Relaxed structures from a DFT study of Ca on Y's site next to F on O's site in Y2O3 (Ia-3)

They can include metastable forms and reference structures, such as a clean host or a free molecule. Learned potentials proposed many of the starting structures, and made any amorphous part.

A periodic cell (CaFO95Y63, charge -1, net moment 1 μB), relaxed in DD-r2SCAN (26.7% exact exchange):
160
Lattice="0 -10.5661 -10.5661 10.5661 0 10.5661 -10.5661 -10.5661 0" pbc="T T T"
O -1.635 -11.83 -9.407
O -4.138 -14.249 -9.291
O -6.553 -16.998 -8.959
Y -7.927 -18.506 -7.911
Y -4.941 -15.845 -7.92
Y -2.647 -13.201 -7.925
Y -0.329 -10.573 -7.931
O -6.553 -14.688 -6.885
O -4.025 -11.718 -6.879
O 1.286 -9.424 -6.862
O -4.131 -17.453 -6.552
O -1.17 -12.163 -6.554
O -6.429 -19.584 -6.532
O -8.958 -17.118 -6.438
O -3.687 -14.583 -6.43
O -1.6 -9.294 -6.434
Y -5.286 -13.203 -5.627
Y 0.012 -7.939 -5.628
Y -2.639 -16.196 -5.279
Y -7.924 -15.497 -5.282
Y -2.641 -10.909 -5.285
Y 2.69 -10.211 -5.165
Y -0.004 -13.224 -4.96
Y -5.283 -18.481 -4.926
O 1.536 -11.815 -4.166
O -3.687 -19.881 -4.141
O -6.887 -17.085 -4.126
O -1.61 -14.589 -4.121
O -3.683 -9.298 -4.127
O -1.155 -17.454 -4.015
O -6.438 -14.239 -4.015
O -4.131 -12.169 -4.017
O 1.18 -8.961 -4.003
O -1.145 -6.897 -4.012
O -4.016 -17.007 -3.679
O -9.296 -14.695 -3.681
O 1.28 -14.671 -3.675
O -1.289 -11.719 -3.674
O 4.019 -9.281 -3.613
Y 2.71 -13.138 -2.717
Y 5.575 -10.635 -2.727
Y -2.655 -18.508 -2.636
Y -5.626 -15.838 -2.636
Y -0.333 -15.841 -2.644
Y -7.925 -13.206 -2.637
Y -2.643 -13.209 -2.644
Y -4.941 -10.567 -2.645
Y 0.33 -10.571 -2.64
Y -2.641 -7.923 -2.645
Y 2.636 -7.885 -2.617
Y -0.342 -5.284 -2.634
O -1.267 -19.98 -1.604
O 1.266 -17.006 -1.598
O -4.012 -14.693 -1.6
O -6.55 -11.725 -1.622
O -1.272 -9.41 -1.602
O 1.255 -6.425 -1.582
O 4.022 -11.705 -1.535
O -1.158 -14.248 -1.266
O -9.411 -12.172 -1.285
O 1.163 -12.156 -1.283
O -4.13 -8.959 -1.269
O 6.425 -8.969 -1.279
O 4.129 -6.861 -1.257
O -1.146 -3.698 -1.256
O -1.604 -17.119 -1.158
O 3.686 -14.57 -1.165
O -3.678 -11.829 -1.161
O 6.879 -11.84 -1.172
O -1.611 -6.555 -1.152
O -6.882 -14.574 -1.149
O 1.591 -9.289 -1.15
Y -0.002 -18.496 -0.343
Y -5.285 -13.194 -0.339
Y 5.28 -13.205 -0.339
Y -0.003 -7.923 -0.338
Y 2.64 -16.181 -0.006
Y -2.645 -15.508 0.003
Y -7.925 -10.914 0.009
Y 2.637 -10.903 0.004
Y -2.639 -10.221 -0.011
Y 7.902 -10.224 -0.015
Y 2.631 -5.62 0.012
Y -2.641 -4.936 0.007
Y 0.004 -13.206 0.332
Y -5.286 -7.902 0.334
Y 5.285 -7.923 0.337
Y -0.002 -2.631 0.347
O -6.879 -9.27 1.149
O 1.515 -4.067 1.084
O 1.597 -14.581 1.156
O -6.381 -12.097 1.234
O -1.609 -11.834 1.153
O 3.682 -9.295 1.159
O -3.682 -6.548 1.16
O 6.884 -6.549 1.16
O 1.16 -17.456 1.273
O -4.128 -14.249 1.272
O 4.123 -12.171 1.286
O -1.164 -8.967 1.267
O 9.404 -8.961 1.266
O 1.158 -6.915 1.273
O 1.232 -1.114 1.536
O -1.269 -14.689 1.605
O 1.259 -11.727 1.602
O -4.011 -9.399 1.588
O 6.545 -9.407 1.603
O 4.012 -6.43 1.618
O -1.295 -4.124 1.617
Ca 2.609 -2.72 2.54
Y 0.344 -15.851 2.641
Y -2.658 -13.212 2.646
Y 2.639 -13.204 2.642
Y -0.35 -10.569 2.639
Y 4.936 -10.564 2.642
Y -5.593 -10.533 2.572
Y -2.637 -7.918 2.645
Y 2.641 -7.924 2.643
Y 7.923 -7.925 2.641
Y 0.336 -5.277 2.636
Y 5.613 -5.262 2.668
O -4.072 -11.724 3.692
O 1.265 -9.422 3.68
O -1.275 -6.449 3.682
O 9.307 -6.443 3.684
O 4.051 -4.111 3.743
O 1.152 -14.247 4.013
O -1.167 -12.172 4.011
O 4.13 -8.967 4.02
O 6.443 -6.879 4.022
O 1.108 -3.741 4.032
F 3.591 -1.253 3.985
O 3.675 -11.833 4.129
O -1.604 -9.303 4.119
O 1.602 -6.572 4.127
O 6.904 -4.003 4.15
Y 0 -7.927 4.937
Y 5.272 -2.631 5.008
Y -2.637 -10.925 5.286
Y 2.643 -10.22 5.284
Y 7.932 -5.626 5.287
Y 2.636 -4.936 5.264
Y 0.003 -13.209 5.629
Y 5.281 -7.92 5.628
O 1.611 -11.835 6.432
O 3.677 -6.567 6.44
O 8.985 -4.026 6.446
O 1.159 -8.964 6.548
O 6.563 -1.675 6.543
O 4.152 -3.748 6.556
O -1.237 -11.72 6.883
O 4.016 -9.411 6.887
O 6.557 -6.442 6.887
Y 0.354 -10.566 7.925
Y 2.639 -7.923 7.922
Y 4.941 -5.288 7.931
Y 7.955 -2.645 7.945
O 6.558 -4.132 8.974
O 4.119 -6.884 9.303
O 1.604 -9.295 9.408

A periodic cell (CaFO95Y63), relaxed in r2SCAN:
160
Lattice="0 -10.6089 -10.6089 10.6089 0 10.6089 -10.6089 -10.6089 0" pbc="T T T"
O -1.61 -11.888 -9.45
O -4.148 -14.305 -9.337
O -6.558 -17.039 -9.05
Ca -8.032 -18.541 -8.021
Y -4.978 -15.92 -7.971
Y -2.655 -13.263 -7.958
Y -0.334 -10.605 -7.945
O -6.578 -14.751 -6.909
O -4.03 -11.771 -6.913
O 1.276 -9.506 -6.847
F -6.402 -19.62 -6.579
O -4.179 -17.555 -6.571
O -1.161 -12.223 -6.577
O -3.696 -14.648 -6.463
O -1.617 -9.338 -6.469
O -9.046 -17.163 -6.421
Y 0.013 -7.958 -5.653
Y -5.306 -13.265 -5.648
Y -2.648 -16.254 -5.309
Y -7.969 -15.574 -5.314
Y -2.655 -10.952 -5.306
Y 2.587 -10.312 -5.27
Y -0.015 -13.268 -4.959
Y -5.252 -18.515 -4.884
O -3.687 -19.937 -4.14
O -6.9 -17.189 -4.141
O -1.616 -14.643 -4.148
O 1.598 -11.891 -4.141
O -3.696 -9.335 -4.143
O -1.163 -17.521 -4.031
O -6.46 -14.303 -4.023
O -4.145 -12.218 -4.027
O 1.151 -9.012 -4.003
O -1.162 -6.917 -4.028
O 4.038 -9.444 -3.759
O -4.029 -17.076 -3.686
O -9.335 -14.752 -3.692
O 1.27 -14.752 -3.699
O -1.276 -11.772 -3.693
Y -0.344 -15.916 -2.65
Y -7.959 -13.259 -2.655
Y -2.653 -13.26 -2.65
Y 5.649 -10.613 -2.655
Y 2.646 -7.959 -2.652
Y -0.346 -5.307 -2.658
Y -2.63 -18.573 -2.635
Y -5.66 -15.901 -2.642
Y 2.648 -13.273 -2.639
Y -4.96 -10.605 -2.648
Y 0.329 -10.612 -2.631
Y -2.657 -7.954 -2.65
O -1.276 -20.065 -1.607
O 1.274 -17.076 -1.632
O -4.027 -14.761 -1.611
O -6.576 -11.773 -1.606
O 4.025 -11.759 -1.62
O -1.275 -9.449 -1.602
O 1.277 -6.468 -1.614
O -1.156 -14.304 -1.274
O -9.452 -12.218 -1.277
O 1.158 -12.218 -1.27
O -4.143 -9.002 -1.268
O 6.459 -9 -1.279
O 4.143 -6.919 -1.276
O -1.161 -3.696 -1.276
O -1.611 -17.187 -1.16
O -6.915 -14.645 -1.16
O 3.695 -14.635 -1.164
O -3.693 -11.886 -1.155
O 6.908 -11.881 -1.165
O 1.611 -9.334 -1.155
O -1.606 -6.578 -1.158
Y -5.298 -13.275 -0.359
Y 0.005 -18.555 -0.338
Y 5.304 -13.263 -0.346
Y -0.001 -7.954 -0.344
Y 2.645 -16.257 0.01
Y -2.644 -15.569 0.006
Y 2.654 -10.952 0.005
Y -7.955 -10.946 -0.003
Y -2.652 -10.261 0.002
Y 7.959 -10.268 0.006
Y 2.649 -5.652 0.002
Y -2.654 -4.962 0.001
Y 5.306 -7.956 0.347
Y -0.003 -2.65 0.342
Y 0.003 -13.262 0.352
Y -5.326 -7.952 0.356
O 1.099 -17.455 1.234
O 1.616 -14.618 1.161
O -1.609 -11.88 1.164
O -6.855 -9.386 1.159
O 3.695 -9.331 1.16
O -3.681 -6.583 1.169
O 6.911 -6.576 1.158
O 1.609 -4.03 1.162
O -4.141 -14.302 1.273
O -6.455 -12.256 1.267
O 4.15 -12.211 1.27
O -1.157 -8.997 1.277
O 9.454 -9.006 1.276
O 1.157 -6.91 1.274
O -1.274 -14.749 1.612
O 1.275 -11.758 1.61
O -4.02 -9.46 1.624
O 6.578 -9.45 1.605
O 4.028 -6.459 1.609
O -1.274 -4.147 1.608
O 1.279 -1.161 1.604
Y -5.632 -10.681 2.566
Y -2.651 -7.959 2.65
Y 0.349 -15.919 2.662
Y -2.642 -13.269 2.655
Y 2.654 -13.259 2.654
Y -0.344 -10.608 2.653
Y 4.961 -10.608 2.654
Y 2.653 -7.956 2.654
Y 7.961 -7.957 2.653
Y 0.341 -5.305 2.651
Y 5.649 -5.302 2.653
Y 2.637 -2.655 2.652
O -4.027 -11.771 3.687
O 1.274 -9.446 3.697
O -1.283 -6.459 3.699
O 9.321 -6.465 3.693
O 4.027 -4.13 3.697
O 1.167 -14.282 4.034
O -1.159 -12.214 4.034
O 4.144 -8.997 4.029
O 6.457 -6.912 4.028
O 1.156 -3.692 4.031
O 3.702 -11.879 4.148
O 1.604 -6.574 4.145
O 3.711 -1.225 4.124
O -1.607 -9.333 4.15
O 6.908 -4.027 4.15
Y 0.001 -7.957 4.962
Y 5.305 -2.647 4.958
Y -2.645 -10.956 5.303
Y 2.654 -10.264 5.305
Y 7.958 -5.654 5.304
Y 2.651 -4.957 5.306
Y 5.305 -7.957 5.649
Y 0.004 -13.26 5.652
O 1.61 -11.881 6.466
O 3.696 -6.575 6.456
O 8.999 -4.03 6.461
O 1.155 -9.001 6.578
O 4.141 -3.687 6.576
O 6.464 -1.602 6.573
O -1.275 -11.765 6.914
O 4.031 -9.452 6.911
O 6.577 -6.465 6.914
Y 0.347 -10.608 7.959
Y 2.652 -7.953 7.956
Y 4.957 -5.307 7.957
Y 7.958 -2.655 7.956
O 6.578 -4.146 8.998
O 4.145 -6.919 9.32
O 1.613 -9.333 9.454

A periodic cell (CaFO95Y63, charge -1, net moment 1 μB), relaxed in r2SCAN:
160
Lattice="0 -10.6089 -10.6089 10.6089 0 10.6089 -10.6089 -10.6089 0" pbc="T T T"
O -1.641 -11.88 -9.447
O -4.157 -14.306 -9.327
O -6.582 -17.065 -8.996
Y -4.962 -15.909 -7.952
Y -2.657 -13.255 -7.957
Y -0.329 -10.616 -7.964
Y -7.96 -18.581 -7.943
O -6.582 -14.75 -6.913
O -4.04 -11.763 -6.907
O 1.292 -9.463 -6.892
O -6.455 -19.663 -6.56
O -4.15 -17.524 -6.581
O -1.172 -12.212 -6.583
O -8.994 -17.189 -6.462
O -3.701 -14.64 -6.454
O -1.607 -9.33 -6.458
Y 0.011 -7.97 -5.651
Y -5.307 -13.257 -5.649
Y -2.65 -16.261 -5.3
Y -7.956 -15.561 -5.303
Y -2.652 -10.952 -5.307
Y 2.698 -10.249 -5.186
Y -0.003 -13.278 -4.982
Y -5.304 -18.557 -4.946
O -3.702 -19.96 -4.158
O 1.544 -11.864 -4.186
O -6.915 -17.157 -4.145
O -1.616 -14.645 -4.14
O -3.698 -9.334 -4.146
O -1.157 -17.524 -4.029
O -6.462 -14.297 -4.03
O -4.15 -12.218 -4.031
O 1.183 -8.997 -4.018
O -1.148 -6.925 -4.026
O -4.03 -17.074 -3.694
O -9.332 -14.757 -3.696
O 1.287 -14.733 -3.692
O -1.295 -11.764 -3.689
O 4.035 -9.324 -3.627
Y -0.332 -15.905 -2.655
Y -2.653 -13.263 -2.655
Y 2.721 -13.191 -2.728
Y 5.599 -10.678 -2.736
Y -4.961 -10.61 -2.655
Y 0.331 -10.614 -2.651
Y -2.652 -7.956 -2.656
Y -2.665 -18.582 -2.646
Y -5.648 -15.902 -2.646
Y -7.957 -13.26 -2.647
Y 2.647 -7.917 -2.627
Y -0.343 -5.305 -2.644
O -1.274 -20.063 -1.61
O 1.274 -17.072 -1.605
O -4.026 -14.755 -1.606
O -6.578 -11.771 -1.628
O -1.279 -9.451 -1.609
O 1.262 -6.448 -1.589
O 4.037 -11.75 -1.542
O -1.16 -14.305 -1.274
O -9.451 -12.221 -1.292
O 1.165 -12.204 -1.29
O -4.148 -8.995 -1.276
O 6.449 -9.004 -1.286
O 4.148 -6.889 -1.265
O -1.148 -3.713 -1.263
O -1.61 -17.19 -1.16
O -6.911 -14.631 -1.151
O 3.703 -14.627 -1.168
O -3.693 -11.879 -1.163
O 6.907 -11.889 -1.174
O 1.598 -9.324 -1.153
O -1.617 -6.584 -1.155
Y -0.002 -18.57 -0.343
Y 5.302 -13.259 -0.338
Y -5.307 -13.248 -0.339
Y -0.002 -7.955 -0.338
Y 2.651 -16.245 -0.007
Y -2.656 -15.572 0.003
Y -7.957 -10.957 0.009
Y 2.648 -10.946 0.004
Y -2.65 -10.263 -0.011
Y 7.935 -10.266 -0.015
Y 2.642 -5.642 0.013
Y -2.651 -4.957 0.007
Y 0.005 -13.259 0.332
Y 5.307 -7.955 0.338
Y -5.307 -7.934 0.335
Y -0.002 -2.642 0.347
O 1.523 -4.08 1.088
O 1.604 -14.637 1.159
O -6.407 -12.147 1.243
O -1.616 -11.884 1.155
O -6.908 -9.305 1.151
O 3.697 -9.331 1.162
O -3.697 -6.577 1.163
O 6.912 -6.578 1.163
O 1.163 -17.526 1.279
O -4.148 -14.307 1.28
O 4.142 -12.22 1.293
O -1.166 -9.003 1.274
O 9.444 -8.997 1.273
O 1.161 -6.943 1.28
O 1.241 -1.119 1.544
O -1.276 -14.751 1.611
O 1.266 -11.772 1.609
O -4.026 -9.44 1.594
O 6.574 -9.447 1.61
O 4.027 -6.454 1.624
O -1.302 -4.143 1.624
Ca 2.619 -2.732 2.549
Y -5.614 -10.575 2.583
Y 0.337 -5.298 2.647
Y 0.345 -15.915 2.651
Y -2.668 -13.266 2.657
Y 2.649 -13.258 2.653
Y -0.351 -10.612 2.65
Y 4.957 -10.606 2.653
Y 2.652 -7.956 2.653
Y 7.956 -7.957 2.651
Y -2.648 -7.95 2.656
Y 5.634 -5.284 2.678
O -4.087 -11.771 3.706
O 1.272 -9.463 3.695
O -1.282 -6.473 3.697
O 9.342 -6.467 3.698
O 4.064 -4.129 3.756
O 1.154 -14.305 4.028
O -1.17 -12.221 4.026
O 4.148 -9.003 4.034
O 6.467 -6.907 4.036
O 1.113 -3.755 4.044
F 3.604 -1.263 4.01
O 3.69 -11.883 4.148
O -1.611 -9.339 4.138
O 1.608 -6.6 4.146
O 6.932 -4.017 4.17
Y 0 -7.96 4.958
Y 5.293 -2.644 5.025
Y -2.649 -10.969 5.307
Y 2.654 -10.263 5.305
Y 7.965 -5.648 5.308
Y 2.646 -4.958 5.284
Y 0.003 -13.262 5.651
Y 5.302 -7.952 5.65
O 1.617 -11.885 6.456
O 3.692 -6.596 6.464
O 9.021 -4.04 6.47
O 1.161 -9 6.576
O 4.171 -3.762 6.583
O 6.583 -1.681 6.571
O -1.245 -11.766 6.91
O 4.03 -9.451 6.915
O 6.586 -6.466 6.915
Y 0.354 -10.608 7.957
Y 2.65 -7.955 7.954
Y 4.962 -5.31 7.963
Y 7.987 -2.655 7.977
O 6.587 -4.151 9.009
O 4.138 -6.912 9.339
O 1.61 -9.331 9.449

A periodic cell (CaFO95Y63, charge +1, net moment 1 μB), relaxed in HSEsol:
160
Lattice="0 -10.511 -10.511 10.511 0 10.511 -10.511 -10.511 0" pbc="T T T"
O -1.585 -11.772 -9.364
O -4.085 -14.156 -9.25
O -6.541 -16.761 -8.97
Ca -8.02 -18.434 -7.956
Y -4.836 -15.713 -7.856
Y -2.609 -13.117 -7.889
Y -0.336 -10.507 -7.877
O -6.514 -14.66 -6.886
O -3.991 -11.664 -6.846
O 1.26 -9.417 -6.788
F -6.352 -19.426 -6.536
O -4.127 -17.382 -6.515
O -1.146 -12.1 -6.517
O -8.952 -17.018 -6.393
O -3.648 -14.503 -6.403
O -1.597 -9.248 -6.41
Y -5.254 -13.135 -5.596
Y 0.008 -7.882 -5.601
Y -2.611 -16.116 -5.252
Y -7.899 -15.441 -5.268
Y -2.626 -10.849 -5.259
Y 2.566 -10.211 -5.22
Y -0.012 -13.143 -4.913
Y -5.207 -18.344 -4.843
O -3.657 -19.751 -4.105
O -6.837 -17.032 -4.103
O -1.6 -14.509 -4.114
O 1.58 -11.774 -4.107
O -3.666 -9.252 -4.099
O -1.158 -17.36 -4.002
O -6.408 -14.179 -4.007
O -4.108 -12.11 -4
O 1.144 -8.928 -3.973
O -1.154 -6.851 -3.989
O -3.993 -16.921 -3.66
O -9.251 -14.622 -3.666
O 1.258 -14.607 -3.661
O -1.266 -11.666 -3.662
O 4.002 -9.353 -3.732
Y -2.613 -18.404 -2.613
Y -5.61 -15.757 -2.621
Y -0.36 -15.763 -2.642
Y -7.886 -13.143 -2.637
Y -2.629 -13.142 -2.63
Y 2.627 -13.129 -2.63
Y -4.914 -10.528 -2.639
Y 0.328 -10.511 -2.612
Y 5.599 -10.51 -2.633
Y -2.619 -7.882 -2.638
Y 2.622 -7.885 -2.626
Y -0.345 -5.255 -2.631
O -1.263 -19.876 -1.592
O 1.243 -16.925 -1.647
O -3.993 -14.623 -1.597
O -6.515 -11.669 -1.594
O 3.991 -11.646 -1.601
O -1.265 -9.361 -1.587
O 1.261 -6.411 -1.595
O -1.15 -14.174 -1.266
O -9.358 -12.107 -1.265
O 1.149 -12.1 -1.263
O -4.109 -8.931 -1.261
O 6.403 -8.918 -1.268
O 4.102 -6.852 -1.265
O -1.158 -3.667 -1.26
O -1.596 -17.027 -1.158
O -6.85 -14.511 -1.158
O 3.652 -14.484 -1.17
O -3.661 -11.777 -1.156
O 6.842 -11.767 -1.157
O 1.592 -9.248 -1.149
O -1.602 -6.522 -1.14
Y -5.25 -13.156 -0.358
Y -0.012 -18.392 -0.345
Y 5.254 -13.127 -0.345
Y 0.003 -7.88 -0.341
Y 2.518 -16.049 -0.082
Y -2.625 -15.425 0.005
Y -7.883 -10.856 -0.007
Y 2.628 -10.849 0.003
Y -2.604 -10.187 -0.005
Y 7.882 -10.168 0.004
Y 2.627 -5.603 0.002
Y -2.629 -4.906 -0.01
Y -0.009 -13.128 0.343
Y -5.225 -7.966 0.305
Y 5.256 -7.882 0.345
Y 0.003 -2.629 0.34
O 1.583 -14.476 1.143
O -6.78 -9.278 1.143
O -3.739 -6.522 1.148
O 1.109 -17.279 1.2
O -1.591 -11.771 1.157
O 3.664 -9.247 1.156
O 6.845 -6.514 1.153
O 1.593 -3.994 1.156
O -4.103 -14.171 1.261
O -6.4 -12.132 1.253
O 4.107 -12.099 1.259
O -1.152 -8.916 1.263
O 9.367 -8.917 1.264
O 1.15 -6.847 1.264
O -1.263 -14.61 1.59
O 1.262 -11.654 1.593
O -3.974 -9.384 1.589
O 6.517 -9.361 1.59
O 3.992 -6.404 1.594
O -1.264 -4.111 1.591
O 1.269 -1.15 1.586
Y -5.577 -10.592 2.549
Y 0.34 -15.768 2.636
Y -2.618 -13.151 2.633
Y 2.623 -13.133 2.62
Y -0.34 -10.512 2.632
Y 4.915 -10.509 2.628
Y -2.62 -7.897 2.628
Y 2.631 -7.884 2.631
Y 7.882 -7.881 2.631
Y 0.345 -5.257 2.627
Y 5.596 -5.253 2.629
Y 2.613 -2.633 2.632
O -3.99 -11.663 3.653
O 1.261 -9.36 3.671
O -1.273 -6.41 3.655
O 9.238 -6.404 3.666
O 3.989 -4.091 3.672
O 1.163 -14.161 3.993
O -1.15 -12.1 3.997
O 4.104 -8.923 4.001
O 6.398 -6.844 3.999
O 1.151 -3.663 3.999
O 3.668 -11.786 4.108
O -1.598 -9.245 4.101
O 1.59 -6.516 4.112
O 6.843 -3.99 4.11
O 3.681 -1.209 4.083
Y 0.005 -7.886 4.913
Y 5.258 -2.624 4.911
Y -2.621 -10.858 5.254
Y 2.63 -10.173 5.255
Y 7.88 -5.6 5.257
Y 2.627 -4.913 5.264
Y 0.003 -13.141 5.598
Y 5.255 -7.883 5.605
O 1.591 -11.773 6.408
O 3.666 -6.516 6.44
O 8.918 -3.994 6.407
O 1.155 -8.918 6.523
O 4.108 -3.659 6.518
O 6.408 -1.584 6.511
O -1.261 -11.66 6.847
O 3.993 -9.362 6.855
O 6.513 -6.408 6.862
Y 0.343 -10.518 7.885
Y 2.62 -7.9 7.883
Y 4.913 -5.242 7.89
Y 7.885 -2.624 7.88
O 6.512 -4.097 8.923
O 4.086 -6.823 9.333
O 1.594 -9.248 9.37

A periodic cell (CaFO95Y63), relaxed in HSEsol:
160
Lattice="0 -10.511 -10.511 10.511 0 10.511 -10.511 -10.511 0" pbc="T T T"
O -1.593 -11.777 -9.36
O -4.107 -14.174 -9.252
O -6.496 -16.883 -8.969
Ca -7.958 -18.37 -7.948
Y -4.929 -15.772 -7.897
Y -2.631 -13.141 -7.884
Y -0.334 -10.508 -7.872
O -6.516 -14.612 -6.844
O -3.994 -11.664 -6.847
O 1.263 -9.417 -6.781
F -6.343 -19.443 -6.516
O -4.137 -17.389 -6.509
O -1.154 -12.108 -6.515
O -8.965 -17.003 -6.363
O -3.663 -14.513 -6.406
O -1.601 -9.252 -6.412
Y -5.256 -13.142 -5.598
Y 0.012 -7.885 -5.603
Y -2.623 -16.106 -5.26
Y -7.895 -15.427 -5.265
Y -2.63 -10.853 -5.257
Y 2.563 -10.215 -5.22
Y -0.015 -13.146 -4.911
Y -5.204 -18.345 -4.838
O -3.656 -19.753 -4.099
O -6.834 -17.029 -4.1
O -1.599 -14.509 -4.106
O 1.582 -11.78 -4.1
O -3.664 -9.25 -4.102
O -1.155 -17.357 -3.994
O -6.403 -14.173 -3.987
O -4.104 -12.103 -3.99
O 1.144 -8.931 -3.968
O -1.154 -6.851 -3.992
O -3.993 -16.921 -3.654
O -9.25 -14.613 -3.66
O 1.257 -14.613 -3.667
O -1.263 -11.665 -3.661
O 4.001 -9.354 -3.725
Y -2.606 -18.402 -2.611
Y -5.609 -15.755 -2.618
Y -0.343 -15.768 -2.626
Y 2.624 -13.151 -2.615
Y -7.886 -13.137 -2.631
Y -2.628 -13.138 -2.626
Y -4.912 -10.508 -2.624
Y 0.329 -10.514 -2.607
Y 5.599 -10.515 -2.63
Y -2.632 -7.881 -2.625
Y 2.622 -7.885 -2.628
Y -0.346 -5.258 -2.633
O -1.264 -19.877 -1.591
O 1.261 -16.921 -1.616
O -3.991 -14.622 -1.594
O -6.514 -11.667 -1.59
O 3.989 -11.654 -1.603
O -1.263 -9.359 -1.585
O 1.264 -6.411 -1.597
O -1.148 -14.173 -1.261
O -9.362 -12.104 -1.264
O 1.15 -12.103 -1.258
O -4.102 -8.921 -1.256
O 6.402 -8.919 -1.266
O 4.102 -6.853 -1.264
O -1.153 -3.664 -1.263
O -1.594 -17.027 -1.152
O -6.85 -14.511 -1.152
O 3.663 -14.5 -1.156
O 6.843 -11.771 -1.157
O -1.589 -6.516 -1.15
O -3.661 -11.775 -1.146
O 1.595 -9.248 -1.147
Y -5.249 -13.152 -0.358
Y 0.005 -18.384 -0.338
Y 5.255 -13.141 -0.345
Y -0.001 -7.88 -0.343
Y 2.62 -16.109 0.01
Y -2.62 -15.423 0.006
Y 2.629 -10.853 0.005
Y -7.881 -10.848 -0.003
Y -2.627 -10.164 0.002
Y 7.885 -10.171 0.006
Y 2.625 -5.602 0.002
Y -2.629 -4.914 0.001
Y 5.257 -7.883 0.346
Y -0.003 -2.625 0.341
Y 0.003 -13.139 0.352
Y -5.276 -7.878 0.354
O -6.789 -9.302 1.149
O 1.09 -17.291 1.22
O 1.599 -14.484 1.153
O -1.592 -11.77 1.156
O 3.663 -9.245 1.152
O -3.649 -6.521 1.161
O 6.845 -6.514 1.15
O 1.592 -3.994 1.154
O -4.1 -14.172 1.261
O -6.399 -12.141 1.254
O 4.109 -12.096 1.258
O -1.149 -8.915 1.264
O 9.363 -8.925 1.263
O 1.149 -6.845 1.261
O -1.262 -14.61 1.595
O 1.263 -11.652 1.594
O -3.984 -9.369 1.607
O 6.516 -9.36 1.588
O 3.992 -6.402 1.593
O -1.261 -4.106 1.591
O 1.266 -1.153 1.587
Y -5.581 -10.582 2.542
Y 0.348 -15.771 2.637
Y -2.617 -13.146 2.631
Y 2.63 -13.137 2.63
Y -0.343 -10.51 2.629
Y 4.913 -10.51 2.629
Y -2.625 -7.885 2.625
Y 2.628 -7.882 2.63
Y 7.888 -7.883 2.628
Y 0.341 -5.256 2.627
Y 5.599 -5.253 2.628
Y 2.613 -2.63 2.628
O -3.991 -11.665 3.655
O 1.261 -9.356 3.664
O -1.27 -6.402 3.667
O 9.236 -6.408 3.661
O 3.99 -4.09 3.665
O 1.158 -14.151 3.998
O -1.151 -12.1 3.998
O 4.103 -8.916 3.993
O 6.4 -6.846 3.992
O 1.147 -3.66 3.995
O 3.669 -11.768 4.107
O -1.591 -9.248 4.109
O 1.588 -6.513 4.104
O 6.842 -3.991 4.109
O 3.678 -1.214 4.083
Y 0.002 -7.883 4.914
Y 5.256 -2.623 4.91
Y -2.621 -10.857 5.254
Y 2.629 -10.167 5.256
Y 7.884 -5.604 5.255
Y 2.626 -4.909 5.257
Y 0.004 -13.138 5.602
Y 5.256 -7.883 5.599
O 1.593 -11.77 6.409
O 3.663 -6.514 6.399
O 8.918 -3.994 6.404
O 1.147 -8.92 6.516
O 4.1 -3.654 6.514
O 6.407 -1.585 6.512
O -1.263 -11.659 6.848
O 3.995 -9.362 6.845
O 6.515 -6.407 6.849
Y 0.345 -10.51 7.885
Y 2.628 -7.88 7.882
Y 4.909 -5.258 7.884
Y 7.884 -2.631 7.882
O 6.516 -4.105 8.917
O 4.104 -6.853 9.235
O 1.596 -9.248 9.363
